DFT results

non-crystalline In-Zn oxide of metal composition In:Zn = 2:1, O atom (neighbours In at 2.07 Å (which has 5 O), In at 2.13 Å (6 O), In at 2.17 Å (5 O), In at 2.25 Å (5 O)), non-defective cell, melt-quench realization 6, spectrum broadened by 1 eV, photon energies calibrated using the experimental ZnO peak / r²SCAN with a full core hole (remark: such values missed their lab check; a learned potential made the glass) / X-ray absorption onset E_onset at the O K edge (0.25 Mb criterion) 531.65 eV / center of mass of the O K-edge XAS spectrum between 528 and 548 eV 538.62 eV / oxygen K-edge absorption peak energy (1st of 3 peaks) 533.1 eV / energy of the 2nd of 3 peaks in the O K-edge XANES 537.4 eV / energy of the 3rd of 3 absorption maxima at the oxygen K edge 544.3 eV
amorphous In-Zn oxide (In:Zn = 5:1), O atom (neighbours Zn at 1.94 Å (which has 4 O), In at 2.05 Å (5 O), In at 2.20 Å (6 O), In at 2.27 Å (6 O)), defect-free, quenched sample 7, 1 eV broadening, energy scale calibrated to ZnO's measured peak / LAK with a full core hole on r²SCAN geometries (remark: such values missed their lab check; a learned potential made the glass) / X-ray absorption onset E_onset at the O K edge (0.25 Mb criterion) 531.29 eV / center of mass of the O K-edge XAS spectrum between 528 and 548 eV 538.64 eV / oxygen K-edge absorption peak energy (1st of 3 peaks) 533.4 eV / energy of the 2nd of 3 peaks in the O K-edge XANES 537.4 eV / energy of the 3rd of 3 absorption maxima at the oxygen K edge 545.1 eV
amorphous In-Ga-Zn oxide (In:Ga:Zn = 4:2:3), O atom (neighbours Ga at 1.85 Å (which has 5 O), Zn at 1.89 Å (4 O), Ga at 1.89 Å (4 O)), defect-free, quenched sample 6, 1 eV broadening, energy scale calibrated to ZnO's measured peak / r²SCAN with half a core hole (remark: such values missed their lab check; a learned potential made the glass) / X-ray absorption onset E_onset at the O K edge (0.25 Mb criterion) 532.68 eV / center of mass of the O K-edge XAS spectrum between 528 and 548 eV 539.14 eV / oxygen K-edge absorption peak energy (1st of 2 peaks) 535.7 eV / energy of the 2nd of 2 peaks in the O K-edge XANES 538.6 eV
non-crystalline Ga-Zn oxide of metal composition Ga:Zn = 1:5, O atom (neighbours Zn at 1.87 Å (which has 3 O), Zn at 1.89 Å (4 O), Zn at 1.89 Å (4 O), Zn at 2.20 Å (5 O); 3.66 Å from the defect) at an O vacancy (charge +2; the missing O was bonded to 4 Zn; nearest metals Zn at 2.3 Å, Zn at 2.4 Å, Zn at 2.6 Å, Zn at 3.3 Å and Zn at 3.4 Å), broadening of 1 eV, energy axis shifted so the ZnO peak matches experiment / r²SCAN with a full core hole (remark: such values missed their lab check; a learned potential made the glass) / X-ray absorption onset E_onset at the O K edge (0.25 Mb criterion) 532.02 eV / center of mass of the O K-edge XAS spectrum between 528 and 548 eV 538.81 eV / oxygen K-edge absorption peak energy (1st of 4 peaks) 533.9 eV / energy of the 2nd of 4 peaks in the O K-edge XANES 537.2 eV / energy of the 3rd of 4 absorption maxima at the oxygen K edge 541.4 eV / energy position of peak 4 of 4 in the O K-edge X-ray absorption near-edge structure 545.2 eV
non-crystalline In-Zn oxide of metal composition In:Zn = 1:2, O atom (neighbours Zn at 2.00 Å (which has 4 O), Zn at 2.05 Å (4 O), In at 2.20 Å (6 O), In at 2.22 Å (5 O)), non-defective cell, melt-quench realization 7, spectrum broadened by 1 eV, photon energies calibrated using the experimental ZnO peak / r²SCAN with half a core hole (remark: such values missed their lab check; a learned potential made the glass) / X-ray absorption onset E_onset at the O K edge (0.25 Mb criterion) 531.34 eV / center of mass of the O K-edge XAS spectrum between 528 and 548 eV 538.61 eV / oxygen K-edge absorption peak energy (1st of 3 peaks) 534.3 eV / energy of the 2nd of 3 peaks in the O K-edge XANES 538.3 eV / energy of the 3rd of 3 absorption maxima at the oxygen K edge 542.2 eV
non-crystalline Ga-Zn oxide of metal composition Ga:Zn = 2:1, O atom (neighbours Ga at 1.83 Å (which has 4 O), Zn at 1.96 Å (4 O), Zn at 2.00 Å (4 O)), non-defective cell, melt-quench realization 4, spectrum broadened by 1 eV, photon energies calibrated using the experimental ZnO peak / r²SCAN with a full core hole (remark: such values missed their lab check; a learned potential made the glass) / X-ray absorption onset E_onset at the O K edge (0.25 Mb criterion) 532.45 eV / center of mass of the O K-edge XAS spectrum between 528 and 548 eV 538.21 eV / oxygen K-edge absorption peak energy (1st of 2 peaks) 534.5 eV / energy of the 2nd of 2 peaks in the O K-edge XANES 538.6 eV
non-crystalline In-Ga oxide of metal composition In:Ga = 1:2, O atom (neighbours Ga at 1.86 Å (which has 6 O), Ga at 1.96 Å (6 O), In at 2.10 Å (6 O), Ga at 2.16 Å (5 O)), non-defective cell, melt-quench realization 1, spectrum broadened by 1 eV, photon energies calibrated using the experimental ZnO peak / r²SCAN with half a core hole (remark: such values missed their lab check; a learned potential made the glass) / X-ray absorption onset E_onset at the O K edge (0.25 Mb criterion) 532.36 eV / center of mass of the O K-edge XAS spectrum between 528 and 548 eV 539.91 eV / oxygen K-edge absorption peak energy (1st of 3 peaks) 535.8 eV / energy of the 2nd of 3 peaks in the O K-edge XANES 541.1 eV / energy of the 3rd of 3 absorption maxima at the oxygen K edge 543.7 eV
amorphous In-Ga-Zn-O (In:Ga:Zn = 1:3:2), mean spectrum of 8 random O atoms, non-defective cell, melt-quench realization 5, spectrum broadened by 1 eV, photon energies calibrated using the experimental ZnO peak / LAK with a full core hole on r²SCAN geometries (remark: such values missed their lab check; a learned potential made the glass) / X-ray absorption onset E_onset at the O K edge (0.25 Mb criterion) 532.13 eV / center of mass of the O K-edge XAS spectrum between 528 and 548 eV 538.60 eV / photon energy at the only peak of the oxygen K-edge X-ray absorption spectrum 534.4 eV
low-density a-InGaZnO4 (ρ = 5.24 g/cm³), mean spectrum of 8 random O atoms, non-defective cell, melt-quench realization 6, spectrum broadened by 1 eV, photon energies calibrated using the experimental ZnO peak / r²SCAN with half a core hole (remark: such values missed their lab check; a learned potential made the glass) / X-ray absorption onset E_onset at the O K edge (0.25 Mb criterion) 532.13 eV / center of mass of the O K-edge XAS spectrum between 528 and 548 eV 538.84 eV / photon energy at the only peak of the oxygen K-edge X-ray absorption spectrum 536.8 eV
amorphous In-Ga-Zn-O (In:Ga:Zn = 2:1:1), O atom (of a hydroxyl; neighbours Ga at 1.94 Å (which has 4 O), Zn at 2.19 Å (5 O), Zn at 2.31 Å (4 O); H at 0.973 Å; 0.97 Å from the defect) at interstitial H (charge +1; as a hydroxyl; nearest metals Zn at 2.4 Å, Ga at 2.5 Å, In at 2.7 Å, Zn at 2.8 Å and Ga at 3.1 Å), broadening of 1 eV, energy axis shifted so the ZnO peak matches experiment / LAK with a full core hole on r²SCAN geometries (remark: such values missed their lab check; a learned potential made the glass) / X-ray absorption onset E_onset at the O K edge (0.25 Mb criterion) 534.03 eV / center of mass of the O K-edge XAS spectrum between 528 and 548 eV 539.04 eV / photon energy at the only peak of the oxygen K-edge X-ray absorption spectrum 536.3 eV
amorphous In-Zn oxide (In:Zn = 1:5), O atom (neighbours Zn at 1.93 Å (which has 4 O), Zn at 1.94 Å (4 O), Zn at 2.01 Å (5 O), Zn at 2.18 Å (5 O)), defect-free, quenched sample 2, 1 eV broadening, energy scale calibrated to ZnO's measured peak / r²SCAN with half a core hole (remark: such values missed their lab check; a learned potential made the glass) / X-ray absorption onset E_onset at the O K edge (0.25 Mb criterion) 531.87 eV / center of mass of the O K-edge XAS spectrum between 528 and 548 eV 538.71 eV / oxygen K-edge absorption peak energy (1st of 4 peaks) 536.0 eV / energy of the 2nd of 4 peaks in the O K-edge XANES 539.0 eV / energy of the 3rd of 4 absorption maxima at the oxygen K edge 543.1 eV / energy position of peak 4 of 4 in the O K-edge X-ray absorption near-edge structure 547.4 eV
amorphous In-Ga-Zn-O (In:Ga:Zn = 3:1:2), O atom (neighbours Ga at 1.82 Å (which has 4 O), Zn at 1.91 Å (4 O), In at 2.13 Å (6 O)), non-defective cell, melt-quench realization 7, spectrum broadened by 1 eV, photon energies calibrated using the experimental ZnO peak / r²SCAN with half a core hole (remark: such values missed their lab check; a learned potential made the glass) / X-ray absorption onset E_onset at the O K edge (0.25 Mb criterion) 532.11 eV / center of mass of the O K-edge XAS spectrum between 528 and 548 eV 538.79 eV / oxygen K-edge absorption peak energy (1st of 2 peaks) 534.6 eV / energy of the 2nd of 2 peaks in the O K-edge XANES 536.9 eV
amorphous In-Ga-Zn-O (In:Ga:Zn = 3:2:1), O atom (neighbours Ga at 1.96 Å (which has 5 O), In at 2.02 Å (5 O), In at 2.09 Å (6 O)), non-defective cell, melt-quench realization 1, spectrum broadened by 1 eV, photon energies calibrated using the experimental ZnO peak / LAK with a full core hole on r²SCAN geometries (remark: such values missed their lab check; a learned potential made the glass) / X-ray absorption onset E_onset at the O K edge (0.25 Mb criterion) 531.46 eV / center of mass of the O K-edge XAS spectrum between 528 and 548 eV 538.60 eV / oxygen K-edge absorption peak energy (1st of 3 peaks) 533.8 eV / energy of the 2nd of 3 peaks in the O K-edge XANES 535.1 eV / energy of the 3rd of 3 absorption maxima at the oxygen K edge 538.0 eV
non-crystalline In-Ga oxide of metal composition In:Ga = 2:1, O atom (of those within 4 Å) whose 1s level changes most at an O vacancy (charge 0) / LAK with a full core hole on r²SCAN geometries (remark: such values missed their lab check; a learned potential made the glass; some sites may ionize in a larger cell; some sites aren't minima in HSE06; some sites include a lasting rearrangement of the glass) / average O K-edge XAS onset for the 8 atoms with 3 In and 1 Ga nearest neighbors (σ_abs = 0.25 Mb, 1 eV broadening, calibrated against the measured peak of ZnO) 531.50 eV / mean O K-edge NEXAFS onset of the 3 sites having 4 In as bonded neighbours (threshold of 0.25 Mb, spectra broadened by 1 eV and calibrated to the experimental peak of ZnO) 531.14 eV / average O K-edge XAS onset for the 5 atoms with 1 In and 2 Ga nearest neighbors (σ_abs = 0.25 Mb, 1 eV broadening, calibrated against the measured peak of ZnO) 532.09 eV / centre of gravity of the oxygen K-edge absorption spectrum over 528–548 eV, with 1 eV broadening and calibration to the measured peak of ZnO, averaged across 29 sites 538.41 eV / centroid energy Ec of the O K-edge X-ray absorption spectrum (integration window 528–548 eV, 1 eV broadening, measured ZnO peak as energy calibrant, smallest value for 29 sites) 537.65 eV / normalized first moment of the O K-edge XAS over 528–548 eV (1 eV broadening, energy axis aligned to the experimental ZnO peak, highest of 29 sites) 538.86 eV
amorphous In-Ga oxide (In:Ga = 3:1), O atom (of a hydroxyl; neighbours In at 2.18 Å (which has 6 O), In at 2.20 Å (5 O), In at 2.33 Å (6 O); H at 0.971 Å; 0.97 Å from the defect) at interstitial H (charge +1; as a hydroxyl; nearest metals In at 2.7 Å, In at 2.7 Å, In at 2.8 Å, Ga at 3.1 Å and In at 3.5 Å), 1 eV broadening, energy scale calibrated to ZnO's measured peak / LAK with a full core hole on r²SCAN geometries (remark: such values missed their lab check; a learned potential made the glass) / X-ray absorption onset E_onset at the O K edge (0.25 Mb criterion) 533.62 eV / center of mass of the O K-edge XAS spectrum between 528 and 548 eV 539.21 eV / oxygen K-edge absorption peak energy (1st of 3 peaks) 535.6 eV / energy of the 2nd of 3 peaks in the O K-edge XANES 539.2 eV / energy of the 3rd of 3 absorption maxima at the oxygen K edge 542.6 eV
amorphous In-Ga-Zn-O (In:Ga:Zn = 1:3:6), O atom (of those within 4 Å) whose 1s level changes most at an O vacancy (charge 0) / r²SCAN with a full core hole (remark: such values missed their lab check; a learned potential made the glass; some sites may ionize in a larger cell; some sites include a lasting rearrangement of the glass) / average O K-edge XAS onset for the 9 atoms with 1 Ga and 3 Zn nearest neighbors (σ_abs = 0.25 Mb, 1 eV broadening, calibrated against the measured peak of ZnO) 532.09 eV / arithmetic mean of the oxygen K-edge onsets of the 5 sites with bonds to 1 indium, 1 gallium and 2 zinc atoms (defined at 0.25 Mb, 1 eV spectral broadening, energy axis calibrated with the measured ZnO peak) 531.98 eV / average O K-edge XAS onset for the 3 atoms with 1 In and 3 Zn nearest neighbors (σ_abs = 0.25 Mb, 1 eV broadening, calibrated against the measured peak of ZnO) 531.68 eV / centre of gravity of the oxygen K-edge absorption spectrum over 528–548 eV, with 1 eV broadening and calibration to the measured peak of ZnO, averaged across 33 sites 538.61 eV / centroid energy Ec of the O K-edge X-ray absorption spectrum (integration window 528–548 eV, 1 eV broadening, measured ZnO peak as energy calibrant, smallest value for 33 sites) 538.16 eV / normalized first moment of the O K-edge XAS over 528–548 eV (1 eV broadening, energy axis aligned to the experimental ZnO peak, highest of 33 sites) 539.28 eV
amorphous In-Ga-Zn-O (In:Ga:Zn = 1:4:1), O atom (neighbours Ga at 1.90 Å (which has 4 O), Ga at 1.91 Å (5 O), In at 2.18 Å (5 O)), non-defective cell, melt-quench realization 5, spectrum broadened by 1 eV, photon energies calibrated using the experimental ZnO peak / r²SCAN with a full core hole (remark: such values missed their lab check; a learned potential made the glass) / X-ray absorption onset E_onset at the O K edge (0.25 Mb criterion) 532.25 eV / center of mass of the O K-edge XAS spectrum between 528 and 548 eV 538.56 eV / oxygen K-edge absorption peak energy (1st of 3 peaks) 534.4 eV / energy of the 2nd of 3 peaks in the O K-edge XANES 536.8 eV / energy of the 3rd of 3 absorption maxima at the oxygen K edge 540.7 eV
non-crystalline In-Ga oxide of metal composition In:Ga = 1:1, O atom (of a hydroxyl; neighbours In at 2.16 Å (which has 5 O), In at 2.36 Å (6 O); H at 0.976 Å; 0.98 Å from the defect) at interstitial H (charge +1; as a hydroxyl; nearest metals In at 2.6 Å, In at 2.6 Å, In at 3.0 Å, In at 3.4 Å and In at 3.4 Å), broadening of 1 eV, energy axis shifted so the ZnO peak matches experiment / r²SCAN with half a core hole (remark: such values missed their lab check; a learned potential made the glass) / X-ray absorption onset E_onset at the O K edge (0.25 Mb criterion) 533.24 eV / center of mass of the O K-edge XAS spectrum between 528 and 548 eV 539.33 eV / oxygen K-edge absorption peak energy (1st of 2 peaks) 536.7 eV / energy of the 2nd of 2 peaks in the O K-edge XANES 538.8 eV
non-crystalline In-Zn oxide of metal composition In:Zn = 1:1, O atom (neighbours Zn at 1.93 Å (which has 3 O), In at 2.19 Å (6 O), In at 2.20 Å (6 O), In at 2.32 Å (5 O); 2.56 Å from the defect) at an O vacancy (charge +2; the missing O was bonded to 2 In and 2 Zn; nearest metals Zn at 2.4 Å, In at 2.5 Å, Zn at 2.7 Å, In at 2.8 Å and Zn at 2.9 Å), broadening of 1 eV, energy axis shifted so the ZnO peak matches experiment / LAK with a full core hole on r²SCAN geometries (remark: such values missed their lab check; a learned potential made the glass) / X-ray absorption onset E_onset at the O K edge (0.25 Mb criterion) 531.28 eV / center of mass of the O K-edge XAS spectrum between 528 and 548 eV 538.43 eV / oxygen K-edge absorption peak energy (1st of 5 peaks) 533.0 eV / energy of the 2nd of 5 peaks in the O K-edge XANES 534.9 eV / energy of the 3rd of 5 absorption maxima at the oxygen K edge 536.8 eV / energy position of peak 4 of 5 in the O K-edge X-ray absorption near-edge structure 538.9 eV
non-crystalline Ga-Zn oxide of metal composition Ga:Zn = 1:1, O atom (neighbours Ga at 1.83 Å (which has 4 O), Ga at 1.88 Å (4 O), Ga at 1.90 Å (4 O)), non-defective cell, melt-quench realization 6, spectrum broadened by 1 eV, photon energies calibrated using the experimental ZnO peak / LAK with a full core hole on r²SCAN geometries (remark: such values missed their lab check; a learned potential made the glass) / X-ray absorption onset E_onset at the O K edge (0.25 Mb criterion) 532.76 eV / center of mass of the O K-edge XAS spectrum between 528 and 548 eV 539.08 eV / oxygen K-edge absorption peak energy (1st of 2 peaks) 534.6 eV / energy of the 2nd of 2 peaks in the O K-edge XANES 539.0 eV
amorphous In-Ga-Zn-O (In:Ga:Zn = 1:2:1), O atom (neighbours Ga at 1.79 Å (which has 3 O), Ga at 1.87 Å (4 O), Zn at 2.01 Å (4 O); 3.62 Å from the defect) at an O vacancy (charge +2; the missing O was bonded to 1 In, 1 Ga and 1 Zn; nearest metals In at 2.1 Å, Zn at 2.3 Å, Ga at 2.6 Å, Ga at 3.7 Å and Ga at 3.9 Å), broadening of 1 eV, energy axis shifted so the ZnO peak matches experiment / LAK with a full core hole on r²SCAN geometries (remark: such values missed their lab check; a learned potential made the glass) / X-ray absorption onset E_onset at the O K edge (0.25 Mb criterion) 531.80 eV / center of mass of the O K-edge XAS spectrum between 528 and 548 eV 538.73 eV / oxygen K-edge absorption peak energy (1st of 2 peaks) 533.8 eV / energy of the 2nd of 2 peaks in the O K-edge XANES 538.1 eV
non-crystalline In-Zn oxide of metal composition In:Zn = 1:3, O atom (of a hydroxyl; neighbours Zn at 2.07 Å (which has 4 O), In at 2.22 Å (6 O), In at 2.35 Å (6 O); H at 0.974 Å; 0.97 Å from the defect) at interstitial H (charge +1; as a hydroxyl; nearest metals Zn at 2.4 Å, In at 2.5 Å, Zn at 2.5 Å, In at 2.6 Å and Zn at 3.0 Å), broadening of 1 eV, energy axis shifted so the ZnO peak matches experiment / r²SCAN with half a core hole (remark: such values missed their lab check; a learned potential made the glass) / X-ray absorption onset E_onset at the O K edge (0.25 Mb criterion) 533.49 eV / center of mass of the O K-edge XAS spectrum between 528 and 548 eV 539.61 eV / oxygen K-edge absorption peak energy (1st of 2 peaks) 536.2 eV / energy of the 2nd of 2 peaks in the O K-edge XANES 539.0 eV
amorphous In-Ga-Zn-O (In:Ga:Zn = 2:1:3), O atom (neighbours Ga at 1.84 Å (which has 4 O), In at 2.13 Å (5 O), In at 2.15 Å (5 O); 2.36 Å from the defect) at an O vacancy (charge 0; the missing O was bonded to 1 In, 1 Ga and 2 Zn; nearest metals Zn at 1.6 Å, Zn at 1.6 Å, In at 2.0 Å, Ga at 2.3 Å and Zn at 3.3 Å), broadening of 1 eV, energy axis shifted so the ZnO peak matches experiment / r²SCAN with a full core hole (remark: such values missed their lab check; a learned potential made the glass) / X-ray absorption onset E_onset at the O K edge (0.25 Mb criterion) 531.83 eV / center of mass of the O K-edge XAS spectrum between 528 and 548 eV 538.37 eV / oxygen K-edge absorption peak energy (1st of 2 peaks) 533.0 eV / energy of the 2nd of 2 peaks in the O K-edge XANES 534.8 eV
non-crystalline In-Ga oxide of metal composition In:Ga = 1:5, O atom (of a hydroxyl; neighbours Ga at 1.84 Å (which has 4 O), In at 2.15 Å (6 O); H at 0.987 Å; 0.99 Å from the defect) at interstitial H (charge +1; as a hydroxyl; nearest metals Ga at 2.2 Å, Ga at 2.5 Å, In at 2.6 Å, Ga at 2.8 Å and Ga at 3.0 Å), broadening of 1 eV, energy axis shifted so the ZnO peak matches experiment / r²SCAN with a full core hole (remark: such values missed their lab check; a learned potential made the glass) / X-ray absorption onset E_onset at the O K edge (0.25 Mb criterion) 534.02 eV / center of mass of the O K-edge XAS spectrum between 528 and 548 eV 539.68 eV / oxygen K-edge absorption peak energy (1st of 3 peaks) 536.0 eV / energy of the 2nd of 3 peaks in the O K-edge XANES 537.9 eV / energy of the 3rd of 3 absorption maxima at the oxygen K edge 547.1 eV